DFT results

| Compound | Symmetry | Method | K0 [GPa] |
|---|---|---|---|
| rhombohedral LuInO3 | #167 | DFT-PBEsol | 137 |
| tetragonal HfNbC2 | #123 | DFT-PBEsol | 285 |